crystal, symmetry, case, functional, conduction band minimum below the vacuum level [eV]
monoclinic BiSb₅Se₃Te₆, "Cm, monoclinic", "2D slab, 1 layer", GGA-PBE, 4.4